Simulation summary

Q: What does SevenNet-0 (machine-learned potential) give for Sr$_2$Rh$_4$NiP$_3$ in P$\bar{4}$m2?
A: The mean atomic volume is 17.0 Å³ per atom.

Q: What does DFT (PBEsol) give for SrHfSb$_2$O$_8$ in P$\bar{3}$m1?
A: The median of the optical transition energies is 7.520 eV.

Task: estimate the DFT (PBEsol) result for SrCaIr$_3$Rh in R$\bar{3}$m.
Answer: mean atomic volume 18.0 Å³ per atom

Task: estimate the DFT (r2SCAN) result for VMn$_3$ in Pm$\bar{3}$m.
Answer: crystal density 8.023 g/cm³, mean nearest-neighbour distance 2.509 Å, cell parameter a 3.548 Å and mean distance d$_{avg}$ of the 12 nearest atoms from the Mn site 2.509 Å

Task: estimate the DFT (r2SCAN) result for Sr3Fe3Si2NbO14 in P321 (spins 120° order).
Answer: calculated E$_{gap}$ 2.29 eV

Q: What does DFT (PBEsol) give for Sb in Pm$\bar{3}$m?
A: The near-Fermi-level density of states (DOS, window half-width ≈ 0.2 eV) is 0.499 states/eV per atom and the average band velocity magnitude at E$_F$ is 15.81 10⁵ m/s.

Q: What does DFT (PBEsol) give for MgCd$_3$STe$_3$ in P3m1?
A: The hole effective mass (harmonic mean over directions) is 0.227 m_e.

Task: estimate the DFT (PBEsol) result for ZrFe$_4$Al$_8$ in I4/mmm (pressurized to 5 GPa).
Answer: mean atomic volume 13.3 Å³ per atom